Computed values

Formula; Symmetry; Method; Result
Mg2BiBr; Cmcm, No. 63; r²SCAN+rVV10; "electron effective mass along the a axis 0.091 m₀; me*[001] 0.23 m₀; me*[010] 0.24 m₀"
NiVO4; Imma, No. 74; r²SCAN+U; total magnetic moment per atom 0.00 μB per atom
Lu(BH4)3; Fm-3c, No. 226; DFT (r2SCAN); effective mass of electrons 0.69 m₀
PbCl4 (lead tetrachloride); C2/c, No. 15; r²SCAN+rVV10 shifted to the HSE06 gap; "real part of the refractive index for E ∥ b at 589 nm 2.08; n (λ = 589 nm, E at 25° to a) 2.08; n at 589 nm along the indicatrix axis 51° from the crystallographic c axis 2.09"
PbSn5Br12; C2/m; r²SCAN+rVV10; "number of electrons in occupied 6s states per Pb atom 2.0; VBM-referenced center of mass of the occupied Pb 6s partial DOS -6.91 eV; number of electrons in occupied 6p states per Pb atom 1.4; number of electrons in occupied 5s states per Sn atom 2.0; VBM-referenced center of mass of the occupied Sn 5s partial DOS -4.90 eV; number of electrons in occupied 5p states per Sn atom 1.4"
CaMg2Rh2; P4/mbm, No. 127; DFT (r2SCAN); E_f -0.39 eV per atom
ZrIr4Zn2Ge; P4/mmm, No. 123; DFT (r2SCAN); "number of electrons in occupied 4s states per Ge atom 1.4; occupied Ge 4s band center relative to the Fermi level -10.45 eV; number of electrons in occupied 4p states per Ge atom 3.0; occupied Ge 4p band center relative to the Fermi level -5.44 eV"
ZnIn5Ga4; C2/m, No. 12; DFT (r2SCAN); "spectral extent of optical hyperbolicity 0.00 eV; mean imaginary dielectric constant ε₂ due to interband transitions at wavelengths of 800 to 2500 nm 113"
ZnSnBr4; C2/c, No. 15; r²SCAN+rVV10; "number of electrons in occupied 3d states per Zn atom 10; VBM-referenced center of mass of the occupied Zn 3d partial DOS -6.13 eV; number of electrons in occupied 5s states per Sn atom 1.9; VBM-referenced center of mass of the occupied Sn 5s partial DOS -4.92 eV; number of electrons in occupied 5p states per Sn atom 1.4; number of electrons in occupied 4p states per Br atom 5.5"
NiSbSe4; P2/m, No. 10; hybrid DFT (HSE06); calculated energy gap 0.00 eV
Y3Fe7Al2; R-3m, No. 166; DFT (r2SCAN); "saturation magnetic polarisation Js 0.79 T; DOS spin polarization at EF -32 %"
Sr2Pt3AuSb4; P-4m2; DFT (r2SCAN); "spectral extent of optical hyperbolicity 0.00 eV; mean imaginary dielectric constant ε₂ due to interband transitions at wavelengths of 800 to 2500 nm 30"